## σ-Ta2Al (P42/mnm), at 5 GPa
r²SCAN results
density of states within about 0.4 eV of the Fermi level: 0.558 states/eV per atom

## orthorhombic NbWO4 (Pmn21), +1.2% biaxial strain in the (001) plane
PBEsol results
density of states within about 0.4 eV of the Fermi level: 0.441 states/eV per atom

## hexagonal LiAgC12 (P6/mmm)
PBE results
density of states within about 0.4 eV of the Fermi level: 0.183 states/eV per atom
elastic constant C11: 604.1 GPa
elastic constant C12: 99.12 GPa
elastic constant C13: -0.58 GPa
elastic constant C33: 4.32 GPa
elastic constant C44: -0.09 GPa

## trigonal Nb6CN2 (P-31c)
PBEsol results
density of states within about 0.4 eV of the Fermi level: 0.367 states/eV per atom
energy relative to the P312 order: 0.068 meV/atom